The V(Ni)⁰ defect in nickeline (nickel arsenide) (P63/mmc) (32-atom cell, Ni-rich) was studied in DFT-PBEsol, where its formation energy equals 0.8 eV. Within DFT-PBEsol, the P(i)⁰ defect in TaNb5AsP5 (Cm) (36-atom cell, from the pure elements) (remark: doubtful) is found to have a formation energy of 2.6 eV. Within SevenNet-0 (machine-learned potential), the V(S)⁰ defect (site 3 of 3) in NbWS3Se (P3m1) (under +2% of biaxial strain in the (0001) plane, 24-atom cell, from the pure elements) (remark: doubtful: it includes the strain energy of another functional's geometry) is found to have a formation energy of 3.1 eV. Within DFT-PBEsol, the Te(W)⁰ defect (next to 3 Se and 3 Te) in ordered WSe1.5Te0.5 (P3m1) (24-atom cell, from the pure elements) (remark: doubtful: it includes the strain energy of another functional's geometry) is found to have a formation energy of 3.6 eV. Within SCAN, a neutral C interstitial in Hf2TiWSi8 (C222) (24-atom cell, from the pure elements) (remark: doubtful: it includes the strain energy of another functional's geometry) is found to have a formation energy of 2.2 eV. Within DFT-PBE, the v(Se)⁰ defect (next to 3 V) in VNbSe4 (P-6m2) (24-atom cell, from the pure elements) (remark: doubtful: it includes the strain energy of another functional's geometry) is found to have a formation energy of 1.6 eV. Within DFT-PBEsol, a neutral Rb vacancy in rock-salt RbBr (Fm-3m) (32-atom cell, Br-rich) is found to have a formation energy of 1.1 eV. The V(As)⁰ defect (site 4 of 4) in Al3BAs4 (R3m) (32-atom cell, from the pure elements) was studied in DFT-PBE (remark: doubtful: it includes the strain energy of another functional's geometry), where its formation energy equals 3.3 eV. Within PBE+D3(BJ), the Bi(Se)⁰ defect (3-fold site) in Bi3Te2Se (P3m1) (36-atom cell, from the pure elements) is found to have a formation energy of 0.9 eV. Within SevenNet-l3i5+D3(BJ) (machine-learned potential), a neutral B vacancy (next to 6 B) in B6P (R-3m) (28-atom cell, P-rich) is found to have a formation energy of 2.7 eV. The C(i)⁰ defect in B27 titanium monosilicide (32-atom cell, Ti-rich) was studied in DFT-PBEsol, where its formation energy equals 1.6 eV. Within DFT (LDA), a neutral vanadium-on-Ti antisite in TiVO4 (Cmmm) (24-atom cell, from the pure elements) (remark: doubtful: it includes the strain energy of another functional's geometry) is found to have a formation energy of 2.0 eV.